DFT results

ordered Mg0.75Cd0.25Te (P-43m), yttrium-on-cadmium substitution (YCd), chemically ordered alloy | r2SCAN+rVV10 with HSE06 band edges + a polaron self-interaction correction (remark: such peaks were too low in GaN; this method missed its lab check on levels) | emission peak if radiative (hole capture at charge 0) 2.39 eV
ordered Mg0.25Zn0.75Se (P-43m), germanium-on-zinc substitution (GeZn), chemically ordered alloy | r2SCAN with HSE06 band edges (remark: such peaks were too low in GaN) | emission peak if radiative (hole capture at charge 0) 0.94 eV
Al2SbAs (P-4m2), Fe on Al's site, an ordered alloy | r2SCAN+rVV10 with HSE06 band edges (remark: such peaks were too low in GaN; this method missed its lab check on levels) | emission peak if radiative (hole capture at charge -1) 0.80 eV
ordered Hf0.5Zr0.5O2 (Cmmm), rhodium-on-zirconium substitution (RhZr) | r2SCAN with HSE06 band edges (remark: such peaks were too low in GaN) | emission peak if radiative (electron capture at charge 0) 2.62 eV
ordered Mg0.5Zn0.5O (Pmc21), iron-on-zinc substitution (FeZn), chemically ordered alloy | r2SCAN with HSE06 band edges (remark: such peaks were too low in GaN; this method missed its lab check on levels) | emission peak if radiative (hole capture at charge 0) 2.36 eV
ordered In0.25Al0.75P (P-43m), chromium-on-indium substitution (CrIn), chemically ordered alloy | r2SCAN with HSE06 band edges (remark: such peaks were too low in GaN; this method missed its lab check on levels) | emission peak if radiative (hole capture at charge -1) 1.33 eV